Computed values

| compound | symmetry | theory | theoretical smallest direct gap [eV] |
|---|---|---|---|
| CdZn3SSeTe2 | Cm | vdW-DF2 | 0.222 |